## ordered NbAs$_{0.125}$P$_{0.875}$ in No. 5, +1% strain applied along the [100] axis
PBE results
longest As–X distance (X = first-shell neighbor): 2.602 Å
mean transverse normal strain: -0.219 %